Calculated properties

Q: What does MS2 give for ordered In0.5Ga1.5BP3 (P-4m2, no. 115)?
A: The calculated E_g is 0.82 eV.

Task: estimate the HSE06 result for ordered Sn0.2Si0.8C (P3m1, no. 156) ((0001) plane strained biaxially by -3.6%, remaining dimensions unchanged).
Answer: calculated E_g 1.03 eV

Task: estimate the PBE0 result for Ba2SrTi3O9 (Pmm2, no. 25) (uniaxial [010] strain of +2%, laterally clamped).
Answer: calculated E_g 3.99 eV

Task: estimate the HSE06 result for ordered In0.5Al0.5P0.5As0.5 (P3m1, no. 156).
Answer: calculated E_g 1.54 eV